Calculated properties

1. a-InGaZnO4, O atom (neighbours Ga at 1.89 Å (which has 4 O), Zn at 1.98 Å (4 O), Zn at 2.15 Å (5 O); H at 2.23 Å; 2.23 Å from the defect) with the most spin in its sphere at interstitial H (charge 0; as H on metal; nearest metals Zn at 1.7 Å, Ga at 2.2 Å, Zn at 2.8 Å, Ga at 2.8 Å and Ga at 3.0 Å): r2SCAN meta-GGA (remark: a learned potential made the glass; this form is never the stable one in HSE06) ¹⁷O a_iso -52.0 MHz, ¹⁷O hyperfine principal value (smallest in magnitude) -9.0 MHz, intermediate-magnitude principal value of the ¹⁷O hyperfine tensor -9.0 MHz, ¹⁷O hyperfine tensor eigenvalue of greatest magnitude -139 MHz
2. a-In–Ga–Zn–O with cation ratio In:Ga:Zn = 5:1:6, O atom (neighbours Ga at 1.86 Å (which has 3 O), Zn at 1.98 Å (4 O), Zn at 2.19 Å (4 O), In at 2.19 Å (5 O); 2.81 Å from the defect) at an O vacancy (charge +1; the missing O was bonded to 1 In, 1 Ga and 2 Zn; nearest metals Ga at 1.7 Å, Zn at 1.8 Å, Zn at 2.0 Å, In at 2.6 Å and Zn at 3.3 Å): r2SCAN meta-GGA (remark: not checked against measurements; a learned potential made the glass; this form is never the stable one in HSE06) ¹⁷O a_iso -24.9 MHz, ¹⁷O hyperfine principal value (smallest in magnitude) -15.7 MHz, intermediate-magnitude principal value of the ¹⁷O hyperfine tensor -15.8 MHz, ¹⁷O hyperfine tensor eigenvalue of greatest magnitude -43.3 MHz
3. amorphous Ga-Zn oxide (Ga:Zn = 1:5), O atom (neighbours Zn at 1.98 Å (which has 4 O), Zn at 1.99 Å (4 O), Zn at 2.13 Å (4 O), Zn at 2.15 Å (4 O); H at 2.27 Å; 2.27 Å from the defect) at interstitial H (charge 0; as H on metal; nearest metals Zn at 1.7 Å, Zn at 1.8 Å, Zn at 2.4 Å, Zn at 2.7 Å and Zn at 3.4 Å): HSE06 on r2SCAN geometries (remark: a learned potential made the glass; the structure isn't a minimum in HSE06; this form is never the stable one in HSE06) ¹⁷O a_iso -38.0 MHz, ¹⁷O hyperfine principal value (smallest in magnitude) -15.3 MHz, intermediate-magnitude principal value of the ¹⁷O hyperfine tensor -15.4 MHz, ¹⁷O hyperfine tensor eigenvalue of greatest magnitude -83.4 MHz
4. a-In–Ga–Zn–O with cation ratio In:Ga:Zn = 2:1:1, O atom (neighbours Ga at 1.91 Å (which has 4 O), Zn at 1.99 Å (4 O), Zn at 2.09 Å (4 O), In at 2.24 Å (5 O); 2.89 Å from the defect) at an O vacancy (charge +1; the missing O was bonded to 2 In and 2 Zn; nearest metals Zn at 2.2 Å, In at 2.2 Å, In at 2.3 Å, Zn at 2.5 Å and Zn at 3.5 Å): HSE06 on r2SCAN geometries (remark: not checked against measurements; a learned potential made the glass; it may ionize in a larger cell; this form is never the stable one in HSE06) ¹⁷O a_iso -63.5 MHz, ¹⁷O hyperfine principal value (smallest in magnitude) -56.7 MHz, intermediate-magnitude principal value of the ¹⁷O hyperfine tensor -57.1 MHz, ¹⁷O hyperfine tensor eigenvalue of greatest magnitude -76.8 MHz
5. a-In–Ga–Zn–O with cation ratio In:Ga:Zn = 1:3:2, O atom (neighbours Ga at 1.85 Å (which has 4 O), Ga at 1.96 Å (5 O), In at 2.17 Å (4 O); 3.23 Å from the defect) at an O vacancy (charge +1; the missing O was bonded to 2 In and 2 Zn; nearest metals In at 2.0 Å, Zn at 2.1 Å, Zn at 2.3 Å, In at 2.8 Å and Zn at 3.2 Å): LAK on r2SCAN geometries (remark: not checked against measurements; a learned potential made the glass; this form is never the stable one in HSE06) ¹⁷O a_iso -67.3 MHz, ¹⁷O hyperfine principal value (smallest in magnitude) -51.5 MHz, intermediate-magnitude principal value of the ¹⁷O hyperfine tensor -52.3 MHz, ¹⁷O hyperfine tensor eigenvalue of greatest magnitude -98.1 MHz
6. amorphous Ga-Zn oxide (Ga:Zn = 2:1), O atom (neighbours Ga at 1.84 Å (which has 3 O), Zn at 1.92 Å (4 O), Ga at 2.18 Å (5 O); 2.02 Å from the defect) at an O vacancy holding one H (charge 0; as H on metal; the missing O was bonded to 2 Ga and 1 Zn; nearest metals Zn at 1.8 Å, Ga at 1.8 Å, Ga at 2.4 Å, Ga at 3.0 Å and Ga at 3.3 Å): LAK on r2SCAN geometries (remark: not checked against measurements; a learned potential made the glass; this form is never the stable one in HSE06) ¹⁷O a_iso -78.0 MHz, ¹⁷O hyperfine principal value (smallest in magnitude) -56.0 MHz, intermediate-magnitude principal value of the ¹⁷O hyperfine tensor -56.0 MHz, ¹⁷O hyperfine tensor eigenvalue of greatest magnitude -121 MHz
7. a-In–Ga–Zn–O with cation ratio In:Ga:Zn = 2:1:3, O atom (neighbours Zn at 1.95 Å (which has 3 O), Zn at 1.96 Å (4 O), In at 2.18 Å (4 O); 2.54 Å from the defect) at an O vacancy (charge +1; the missing O was bonded to 1 In and 2 Zn; nearest metals Zn at 1.5 Å, In at 2.0 Å, Zn at 2.6 Å, Zn at 3.3 Å and Zn at 3.4 Å): r2SCAN meta-GGA (remark: not checked against measurements; a learned potential made the glass; it may ionize in a larger cell; this form is never the stable one in HSE06) ¹⁷O a_iso -114 MHz, ¹⁷O hyperfine principal value (smallest in magnitude) -94.0 MHz, intermediate-magnitude principal value of the ¹⁷O hyperfine tensor -94.0 MHz, ¹⁷O hyperfine tensor eigenvalue of greatest magnitude -154 MHz
8. amorphous In-Zn oxide (In:Zn = 1:1), O atom (neighbours Zn at 1.99 Å (which has 4 O), Zn at 2.01 Å (4 O), Zn at 2.02 Å (3 O), In at 2.16 Å (6 O); 2.89 Å from the defect) at an O vacancy (charge +1; the missing O was bonded to 1 In and 2 Zn; nearest metals Zn at 1.7 Å, Zn at 1.9 Å, In at 2.4 Å, In at 3.4 Å and Zn at 3.6 Å): HSE06 on r2SCAN geometries (remark: not checked against measurements; a learned potential made the glass; it may ionize in a larger cell; this form is never the stable one in HSE06) ¹⁷O a_iso -31.8 MHz, ¹⁷O hyperfine principal value (smallest in magnitude) -25.9 MHz, intermediate-magnitude principal value of the ¹⁷O hyperfine tensor -26.1 MHz, ¹⁷O hyperfine tensor eigenvalue of greatest magnitude -43.3 MHz
9. amorphous gallium-zinc oxide (5:1 Ga:Zn), O atom (neighbours Ga at 1.87 Å (which has 3 O), Ga at 1.89 Å (5 O), Ga at 1.89 Å (5 O); 2.86 Å from the defect) at an O vacancy holding one H (charge 0; as H on metal; the missing O was bonded to 2 Ga and 1 Zn; nearest metals Ga at 1.6 Å, Ga at 1.8 Å, Zn at 2.2 Å, Ga at 2.9 Å and Ga at 3.1 Å): HSE06 on r2SCAN geometries (remark: not checked against measurements; a learned potential made the glass; it may ionize in a larger cell; this form is never the stable one in HSE06) ¹⁷O a_iso -62.0 MHz, ¹⁷O hyperfine principal value (smallest in magnitude) -48.8 MHz, intermediate-magnitude principal value of the ¹⁷O hyperfine tensor -48.9 MHz, ¹⁷O hyperfine tensor eigenvalue of greatest magnitude -88.4 MHz
10. amorphous In-Ga oxide (In:Ga = 1:5), O atom (neighbours Ga at 1.85 Å (which has 2 O), Ga at 1.88 Å (5 O), Ga at 1.93 Å (5 O); 3.0 Å from the defect) at an O vacancy holding one H (charge 0; as H on metal; the missing O was bonded to 3 Ga; nearest metals Ga at 1.8 Å, Ga at 2.1 Å, Ga at 2.3 Å, Ga at 3.2 Å and Ga at 3.3 Å): HSE06 on r2SCAN geometries (remark: not checked against measurements; a learned potential made the glass; it may ionize in a larger cell; this form is never the stable one in HSE06) ¹⁷O a_iso -68.6 MHz, ¹⁷O hyperfine principal value (smallest in magnitude) -58.0 MHz, intermediate-magnitude principal value of the ¹⁷O hyperfine tensor -58.6 MHz, ¹⁷O hyperfine tensor eigenvalue of greatest magnitude -89.1 MHz
11. a-Ga2O3, O atom (neighbours Ga at 1.80 Å (which has 4 O), Ga at 1.81 Å (5 O), Ga at 1.93 Å (5 O); H at 2.21 Å; 2.21 Å from the defect) at interstitial H (charge 0; as H on metal; nearest metals Ga at 1.8 Å, Ga at 2.2 Å, Ga at 2.6 Å, Ga at 2.8 Å and Ga at 3.4 Å): LAK on r2SCAN geometries (remark: a learned potential made the glass; this form is never the stable one in HSE06) ¹⁷O a_iso -32.2 MHz, ¹⁷O hyperfine principal value (smallest in magnitude) -23.3 MHz, intermediate-magnitude principal value of the ¹⁷O hyperfine tensor -23.5 MHz, ¹⁷O hyperfine tensor eigenvalue of greatest magnitude -49.8 MHz
12. a-In–Ga–Zn–O with cation ratio In:Ga:Zn = 1:4:1, O atom (neighbours Ga at 1.81 Å (which has 3 O), Ga at 1.92 Å (6 O), Ga at 1.94 Å (5 O); 3.24 Å from the defect) at an O vacancy (charge +1; the missing O was bonded to 1 In, 2 Ga and 1 Zn; nearest metals Ga at 1.7 Å, Zn at 2.0 Å, Ga at 2.3 Å, In at 2.4 Å and Ga at 3.5 Å): HSE06 on r2SCAN geometries (remark: not checked against measurements; a learned potential made the glass; this form is never the stable one in HSE06) ¹⁷O a_iso -26.4 MHz, ¹⁷O hyperfine principal value (smallest in magnitude) -17.0 MHz, intermediate-magnitude principal value of the ¹⁷O hyperfine tensor -17.5 MHz, ¹⁷O hyperfine tensor eigenvalue of greatest magnitude -44.7 MHz
13. amorphous In-Ga-Zn oxide (In:Ga:Zn = 4:1:1), O atom (neighbours Zn at 1.96 Å (which has 4 O), Zn at 2.10 Å (5 O), In at 2.12 Å (4 O), In at 2.22 Å (6 O); 3.19 Å from the defect) at an O vacancy (charge +1; the missing O was bonded to 3 In and 1 Zn; nearest metals In at 2.0 Å, In at 2.3 Å, Zn at 2.4 Å, In at 2.4 Å and Zn at 3.2 Å): HSE06 on r2SCAN geometries (remark: not checked against measurements; a learned potential made the glass; it may ionize in a larger cell; this form is never the stable one in HSE06) ¹⁷O a_iso -42.8 MHz, ¹⁷O hyperfine principal value (smallest in magnitude) -34.5 MHz, intermediate-magnitude principal value of the ¹⁷O hyperfine tensor -34.7 MHz, ¹⁷O hyperfine tensor eigenvalue of greatest magnitude -59.3 MHz
14. amorphous In-Zn oxide (In:Zn = 1:3), O atom (neighbours Zn at 1.95 Å (which has 4 O), Zn at 1.99 Å (5 O), Zn at 2.05 Å (4 O), In at 2.31 Å (5 O); H at 2.22 Å; 2.22 Å from the defect) at interstitial H (charge 0; as H on metal; nearest metals Zn at 1.8 Å, Zn at 2.0 Å, In at 2.3 Å, In at 3.0 Å and Zn at 3.1 Å): LAK on r2SCAN geometries (remark: a learned potential made the glass; the structure isn't a minimum in HSE06; this form is never the stable one in HSE06) ¹⁷O a_iso -50.0 MHz, ¹⁷O hyperfine principal value (smallest in magnitude) -23.0 MHz, intermediate-magnitude principal value of the ¹⁷O hyperfine tensor -24.0 MHz, ¹⁷O hyperfine tensor eigenvalue of greatest magnitude -103 MHz
15. a-In–Ga–Zn–O with cation ratio In:Ga:Zn = 1:1:4, O atom (neighbours Zn at 1.99 Å (which has 3 O), In at 2.16 Å (5 O), Zn at 2.16 Å (4 O), In at 2.39 Å (6 O); 2.31 Å from the defect) at an O vacancy holding two H (charge +1; as two H on metals; the missing O was bonded to 2 In and 2 Zn; nearest metals Zn at 2.0 Å, In at 2.0 Å, Zn at 2.2 Å, In at 2.9 Å and Ga at 3.0 Å): r2SCAN meta-GGA (remark: a learned potential made the glass; the structure isn't a minimum in HSE06; this form is never the stable one in HSE06) ¹⁷O a_iso -60.0 MHz, ¹⁷O hyperfine principal value (smallest in magnitude) -31.0 MHz, intermediate-magnitude principal value of the ¹⁷O hyperfine tensor -32.0 MHz, ¹⁷O hyperfine tensor eigenvalue of greatest magnitude -116 MHz
16. amorphous In-Ga oxide (In:Ga = 1:1), O atom (neighbours Ga at 1.87 Å (which has 3 O), Ga at 1.94 Å (5 O), In at 2.27 Å (5 O); 3.38 Å from the defect) at an O vacancy (charge +1; the missing O was bonded to 1 In and 2 Ga; nearest metals Ga at 1.9 Å, Ga at 2.0 Å, In at 2.5 Å, In at 2.9 Å and Ga at 3.2 Å): HSE06 on r2SCAN geometries (remark: not checked against measurements; a learned potential made the glass; it may ionize in a larger cell; this form is never the stable one in HSE06) ¹⁷O a_iso -37.1 MHz, ¹⁷O hyperfine principal value (smallest in magnitude) -25.2 MHz, intermediate-magnitude principal value of the ¹⁷O hyperfine tensor -25.7 MHz, ¹⁷O hyperfine tensor eigenvalue of greatest magnitude -60.5 MHz